Calculated properties

Compound  System  Method  Remark  Decrease in IR intensity per cell (single-line equivalent, matched by peak height) [km/mol]
α-cristobalite SiO₂(101) slab bearing 4.9 single silanols (≡Si-OH) per square nanometer of surface  loss peak (mostly the O-H stretch of weakly hydrogen-bonded OH bonded to Si; the higher in wavenumber of 2 such) in the infrared difference spectrum (after less before, reacting groups only, field normal to the surface, 20 cm-1 line width) of the step O-H* + BCl3 → O-BCl2* + HCl, 1.6 nm² cell  r2SCAN+rVV10  not checked against measurements; the product may have lower forms  8.7